Calculated properties

O on S's site next to interstitial H in 2H-MoS2 (P63/mmc) (2H polytype, at the measured lattice, charge 0, Cs symmetry, local vibrational mode: the highest of 4, mainly a stretch of O-H) was studied in r²SCAN, where its KE(defect H)/KE(mode) equals 0.94, its KE(defect O)/KE(mode) equals 0.06 and its angle between the c axis and the displacement of the defect H atom equals 10 deg.
gaseous Hf(CH2SiMe3)Cl3 (name: trichloro(trimethylsilylmethyl)hafnium) was studied in binary-encounter-Bethe (BEB) theory on G0W0 levels//ωB97X-D3(BJ) (remark: not checked against measurements), where its peak electron-impact TICS equals 30.3 Å² and its electron energy at which the ionization cross section peaks equals 68 eV.
Within r²SCAN, the Mn-C pair (Mn on Cu's site and interstitial C) in copper dialuminide (No. 140) (θ phase, 96-atom host supercell) (remark: not checked against measurements; the functionals find different magnetic states) is found to have a binding energy of the lowest-energy configuration found (positive = attractive) of 0.430 eV.
Within r²SCAN, an O atom (bonded to 2 Ga; to 1 In and 2 Ga without the defect; 3.71 Å from the defect) at an O vacancy holding two H (charge 0; as two H on metals; the missing O was bonded to 2 In and 1 Ga; nearest metals Ga at 1.9 Å, Ga at 2.7 Å, In at 2.9 Å, Ga at 3.2 Å and In at 3.3 Å) in amorphous oxide of In and Ga in the atomic ratio 1:2 (remark: not checked against measurements; a learned potential made the glass; with the core hole its sign may differ) is found to have an initial-state O 1s binding energy relative to the average for oxygen in the defect-free film of -0.20 eV and a change in the atom's initial-state O 1s binding energy on introducing the defect of -0.52 eV.
Within r²SCAN+rVV10 on rev-vdW-DF2 geometries, an ordered monolayer of the thiol C8H18S (R-SH → RS* + ½ H2, R = octyl) on bare (100)-oriented ZrN surface (2-molecule cell, 3.82 molecules/nm²) (remark: this kind of calculation missed its lab check; such changes were mostly too negative) is found to have a work function change upon coating of 1.10 eV.
Within r²SCAN, a (112̄0)-oriented surface of molybdenum phosphide (No. 187) (WC-type structure, 16.2 Å slab, cut between atomic planes 1.62 Å apart, with Mo and P outermost on both sides, reconstructed in a cell of 3.18 × 11.21 Å, on one of the slab's two faces, for the P atom 1.91 Å below the outermost atom) (remark: r2SCAN probably overstates the clean faces' magnetism; may depend on the slab's thickness) is found to have a net Bader charge of -0.79 e and a nearest P–Mo separation of 2.407 angstrom.
Br migration by the interstitial mechanism in CaF2 (Fm-3m) (path: the lowest for long-range travel within one plane, charge -1) was studied in DD-r²SCAN (remark: not checked against measurements), where its migration energy equals 0.33 eV, its migration volume (positive if pressure raises the barrier) equals -6.5 Å^3, its rate of change of the diffusion barrier with equibiaxial tensile strain in the (001) plane, lowest value over orientations equals -5 meV/%, its maximum ∂Em/∂ε_biax over orientations, (001) plane, tensile strain positive equals 85 meV/%, its min. dE_m/dε over orientations (uniaxial stress ∥ [110], tensile ε > 0) equals -91 meV/% and its highest change in migration barrier per unit tensile strain over all orientations, uniaxial stress along [110] equals 88 meV/%.
Within HSE06, Mg replacing Hf adjacent to Ta replacing Hf in monoclinic hafnia (most stable configuration of each charge state) (remark: not checked against measurements) is found to have a relaxation volume ΔV_rel of the -1 charge state, Fermi energy at the valence band edge of -3.5 Å^3, an Ω_rel for q = -1 with EF at the conduction-band minimum of -3.6 Å^3, a dE_f/dε_∥ ((001) biaxial strain, tension positive, charge state -1, EF = E_VBM) of 48 meV/% and a strain derivative of the defect formation energy under uniaxial tension along [100], charge state -1, Fermi level at the VBM of -19 meV/%.
Zn_i point defect near the interface of a-Al₂O₃ on a-InGaZn₄O₇ (5.5 Å into the amorphous Al2O3 from interface 1, bonded to 4 O at charge +2, Fermi level at the VBM of amorphous InGaZn4O7, against hcp Zn) was studied in HSE06 (remark: one site in one model; includes a wider rearrangement of the stack; the defect moves or rebonds away from this site; not converged with the cell's size; a hybrid's energy for a metal is a doubtful reference; not checked against measurements), where its formation energy (q = +2) equals -4.89 eV.
The band of the O-H stretch of weakly hydrogen-bonded OH bonded to Si (the higher in wavenumber of 2 such; one mode per cell) at the reacting site before the step O-HfI3* + H2O → O-HfI2(OH)* + HI (earlier: HfI4 binds at O-H and loses I as HI) on α-cristobalite SiO₂(101) surface with 4.9 single silanol groups per nm² (1.6 nm² supercell) was studied in GGA-PBEsol (remark: such values missed their lab check in r2SCAN+rVV10), where its harmonic frequency equals 3620 cm-1.
The reaction Ge-H* + SiH2(NEt2)2 → Ge-NEt2* + SiH3(NEt2) (ligand's swap with surface hydrogen) on germanium (100)-(2×1) surface, dimer dangling bonds each saturated by one H (surface cell area 1.28 nm²) was studied in rev-vdW-DF2//r²SCAN+rVV10 (remark: not checked against measurements; a lower path may exist), where its activation energy from the adsorbed state equals 1.38 eV, its apparent activation energy (TS relative to the separated reactants) equals 0.80 eV, its backward barrier from the adsorbed products equals 0.76 eV and its overall reaction barrier, maximum energy rise from any state to a subsequent state, including product desorption equals 1.38 eV.
a slab model of the orthorhombic Pca21 Hf₀.₅Zr₀.₅O₂ (001) surface (free-standing, 6 cation layers) (polar axis c, Hf and Zr in alternate planes, 1×2 cell, with 2 × (OH⁻ added on the positive face and H⁺ added on the negative face), doped with 1 Ce for Hf per 53 Å² cell, dopants in the outermost cation layer at the polarization's positive face) was studied in r²SCAN+rVV10 (remark: not checked against measurements; sensitive to the arrangement of H; the k-mesh can miss a band edge), where its ionization energy at the positive polar face equals 6.85 eV, its ionization energy of the negative polar surface equals 5.83 eV, its depth of the conduction band minimum below the vacuum level of the positive polar face equals 4.91 eV, its electron affinity of the negative polar surface equals 3.89 eV and its theoretical bandgap energy (counting any surface states) equals 1.94 eV.